Calculations on Sc4ZrAg5 (P4/mmm) with optB88-vdW yield a formation energy of -0.22 eV per atom.

Calculations on CaMgTi$_{4}$O$_{10}$ (Amm2, No. 38) (-0.5% axial strain in the [001] direction) with DFT-HSE06 yield a maximum first-shell bond length around oxygen of 2.134 Å.